Zr5FeBi3 [P-62m, hexagonal] was studied in DFT (r2SCAN), where its elastic constant (C11) equals 189 GPa, its elastic constant (C12) equals 74.2 GPa, its elastic constant (C13) equals 53.3 GPa, its elastic constant (C33) equals 217 GPa and its elastic constant (C44) equals 52.6 GPa. Within DFT (r2SCAN), BaNb2O4 [Pbcm, orthorhombic] is found to have an elastic constant (C11) of 321 GPa, an elastic constant (C12) of 59.6 GPa, an elastic constant (C13) of 108 GPa, an elastic constant (C22) of 309 GPa, an elastic constant (C23) of 52.3 GPa and an elastic constant (C33) of 315 GPa. Ca3Pd4In4 [Immm] was studied in DFT (r2SCAN), where its elastic constant (C11) equals 86.7 GPa, its elastic constant (C12) equals 71.0 GPa, its elastic constant (C13) equals 62.0 GPa, its elastic constant (C22) equals 98.2 GPa, its elastic constant (C23) equals 54.9 GPa and its elastic constant (C33) equals 117 GPa. Within DFT (r2SCAN), LaYNi2Ga2 [P-3m1] is found to have an elastic constant (C11) of 127 GPa, an elastic constant (C12) of 94.8 GPa, an elastic constant (C13) of 72.6 GPa, an elastic constant (C33) of 78.5 GPa, an elastic constant (C44) of 21.0 GPa and an elastic constant (C14) of 7.7 GPa. Au3Sb2F18 [P21/c, monoclinic] was studied in r²SCAN+rVV10, where its elastic constant (C46) equals -2.4 GPa. Within DFT (r2SCAN), CaCrAs2 [R-3m, rhombohedral] is found to have an elastic constant (C11) of 116 GPa, an elastic constant (C12) of 38.1 GPa, an elastic constant (C13) of 58.1 GPa, an elastic constant (C33) of 97.9 GPa, an elastic constant (C44) of 48.1 GPa and an elastic constant (C14) of 29.0 GPa. Within DFT (r2SCAN), Pd2O2F3 [C2/c, monoclinic] is found to have an elastic constant (C46) of -10.4 GPa. Ba2Se3S [P1, triclinic] was studied in r²SCAN+rVV10, where its elastic constant (C44) equals 8.0 GPa, its elastic constant (C55) equals 21.5 GPa, its elastic constant (C66) equals 11.8 GPa, its elastic constant (C14) equals -2.4 GPa, its elastic constant (C15) equals -0.2 GPa and its elastic constant (C16) equals -0.3 GPa.